{"formula": "Ba3BiO6", "sg": "R-3", "xc": "r²SCAN", "density of states at the Fermi level [per eV per atom]": 0.64}
{"formula": "CrGaO6Ti", "sg": "P42nm, tetragonal", "xc": "r2SCAN+U", "spin splitting between the valence band edges [eV]": 0.29, "E_CBM(opposite spin) − E_CBM [eV]": 1.33}
{"formula": "ordered In0.125Ga0.875N", "sg": "Cm, monoclinic", "xc": "r²SCAN", "hole effective mass along the b axis [m_0]": 1.4, "hole effective mass at 2° from the normal to the ab plane [m_0]": 1.5, "hole effective mass at 2° from the a axis [m_0]": 2.0}
{"formula": "CeIrSi2", "sg": "Cmcm, orthorhombic", "xc": "r²SCAN", "volume scaling exponent of the magnetic moment": 3.09, "bulk modulus [GPa]": 125}
{"formula": "NbS4Se2V2", "sg": "P3m1, trigonal", "xc": "r2SCAN+rVV10", "net spin moment [μB/atom]": 0.10}
{"formula": "GaIn2Mg6", "sg": "C2/m, monoclinic", "xc": "r²SCAN", "indium electric field gradient (Vzz) [×10²¹ V/m²]": -4.07, "EFG asymmetry (In)": 0.66, "absolute value of eQV_zz/h at the indium nucleus [MHz]": 76.0, "frequency of the uppermost In NQR line [MHz]": 12.2, "gallium electric field gradient (Vzz) [×10²¹ V/m²]": -2.59, "EFG asymmetry (Ga)": 0.68}
{"formula": "C30H38N4O6S2", "sg": "P-1, triclinic", "xc": "r2SCAN+rVV10 shifted to the HSE06 gap", "energy at which direct absorption first reaches 1 per micrometre [eV]": 4.28, "calculated blueshift of the absorption onset from the bandgap [eV]": 0.06, "energy at which direct absorption first reaches 10 per micrometre [eV]": 4.63, "linear absorption coefficient (direct transitions, 589 nm) [per μm]": 0.00, "ideal solar cell efficiency for a 0.5 μm thick absorber with direct absorption only [%]": 0.0}
{"formula": "V4MoS8", "sg": "P63/mmc", "xc": "r²SCAN", "PDOS(EF) of molybdenum 4d orbitals per eV per atom of Mo": 0.30, "PDOS(EF) of vanadium 3d orbitals per eV per atom of V": 0.092, "PDOS(EF) of sulfur 3p orbitals per eV per atom of S": 0.021}
{"formula": "MgP2Ru2", "sg": "I4/mmm, tetragonal", "xc": "r²SCAN", "interband contribution to ε2 at 3 eV": 12, "interband contribution to ε2 at 5 eV": 11}
{"formula": "AuIKRb", "sg": "R3m, rhombohedral", "xc": "r2SCAN+rVV10 shifted to the HSE06 gap", "index of refraction at 589 nm for light polarized perpendicular to the c-axis": 2.06, "n (E ∥ c, λ = 589 nm)": 2.05}
{"formula": "Au8CrZn2", "sg": "C2/m, monoclinic", "xc": "r²SCAN", "formation energy [eV atom⁻¹]": -0.12}
{"formula": "AgMg3Rh2", "sg": "Cmmm, orthorhombic", "xc": "r²SCAN", "abs. cross section per particle volume (small sphere in water, 400–700 nm) [μm²/μm³]": 23, "abs. cross section per particle volume (small sphere in water, 700–1350 nm) [μm²/μm³]": 4.6}